Computed values

transition-state theory on r²SCAN+rVV10 (no better than guessing on published processes) gives the initial uptake of bis(ethylcyclopentadienyl)ruthenium after the inhibitor 1-octanethiol (100 Pa; a full layer wherever it stays) on uncovered Cu(111) compared with a SiOCH surrogate, methylated amorphous SiO2 carrying 2.8 Si-bound CH3 and 1.4 OH per nm² (p_precursor = 10 Pa) (remark: this method missed its lab check on sticking probabilities; first steps on ideal surfaces, not a film's selectivity; one patch of a glass that a learned potential made; the limits are for a further step that takes 1 s or no time; the slab may have a lower form; this approach missed its lab check on selectivity; uptake on Cu(111) is rough; uptake on SiOCH may be too high) a lower bound on log10(r_uptake on Cu(111) / r_uptake on SiOCH) at 150 °C of -92.0, a lower bound on log10(r_uptake on Cu(111) / r_uptake on SiOCH) at 250 °C of -71.9, an upper bound for the uptake rate on Cu(111) relative to that on SiOCH, as log10, at 150 °C of -79.9 and an upper bound for the uptake rate on Cu(111) relative to that on SiOCH, as log10, at 250 °C of -65.3.